{"formula": "CuSn3O4", "sg": "P4mm", "xc": "PBE", "remark": "doubtful: it includes the strain energy of another functional's geometry", "formation energy [eV per atom]": -0.95}
{"formula": "MnFeCo2Ni4", "sg": "C2/m, #12", "xc": "PBEsol", "formation energy [eV per atom]": -0.03}
{"formula": "AlTaTe4", "sg": "P-6m2, #187", "xc": "PBE+D3(BJ)", "formation energy [eV per atom]": -0.18}
{"formula": "FeNi3", "sg": "Cmmm, #65", "xc": "MACE-MPA-0 (machine-learned potential)", "formation energy [eV per atom]": -0.03}
{"formula": "BaNaAl8", "sg": "Cmmm, #65", "xc": "PET-OMAD-S (machine-learned potential)", "formation energy [eV per atom]": -0.06}
{"formula": "KLaTi2O6", "sg": "Amm2, #38", "xc": "PBE", "remark": "doubtful", "formation energy [eV per atom]": -3.07}
{"formula": "NbMoN2", "sg": "P-3m1, #164", "xc": "LDA", "formation energy [eV per atom]": -1.35}
{"formula": "LiTa3O8", "sg": "Pmmn, #59", "xc": "PW91", "remark": "doubtful: it includes the strain energy of another functional's geometry", "formation energy [eV per atom]": -2.76}